rhombohedral Cd2Hg2ZnTe5 [R3m, rhombohedral]; MACE-MPA-0 (machine-learned potential); G_VRH: 13.64 GPa; polycrystalline Young's modulus (Hill): 36.33 GPa; C11: 57.81 GPa; C12: 26.78 GPa; C13: 22.19 GPa; C33: 66.18 GPa
tetragonal BiVO4 [P4/nbm, tetragonal]; PET-OMAD-S (machine-learned potential); G_VRH: 47.10 GPa; polycrystalline Young's modulus (Hill): 125.8 GPa; C11: 171.6 GPa; C12: 88.88 GPa; C13: 108.1 GPa; C33: 210.3 GPa